Simulation summary

Task: estimate the r²SCAN result for the RuAl(110)/O-terminated α-quartz SiO₂(0001) coincidence interface with Mn substituted on Ru sites (most stable site, one solute atom per 1.26 nm², matched at 10:6 surface cells, rotated by 0°, SiO2 strained by 1.1% and -1%) (remark: an idealized interface, with no sites tried inside the SiO2; the partner has distorted; the host has moments that may be an artifact; the interface was relaxed in a higher electronic state).
Answer: shortest Mn-O distance from the solute 2.04 Å, shortest Mn-Al distance from the solute 2.61 Å, shortest Mn-Ru distance from the solute 2.66 Å, Bader charge of the Mn solute 0.86 e, Hirshfeld magnetic moment of the Mn solute 4.19 μB and Voronoi volume of the Mn solute 15.2 Å³